Calculated properties

F$_6$Li$_2$Zr in P$\bar{3}$1m by BSE on r2SCAN → linear dichroism in F K-edge XAS 0.09 Mb, BSE core-exciton binding energy of the first F K-edge peak 4.0 eV
F$_8$Sb$_2$Zn in C2/m by BSE on r2SCAN → linear dichroism in F K-edge XAS 2.23 Mb, BSE core-exciton binding energy of the first F K-edge peak 1.4 eV